First-principles data

compound; system; method; electron affinity (EA) [eV]
platinum disulphide; ultrathin sheet; GGA-PBE; 4.6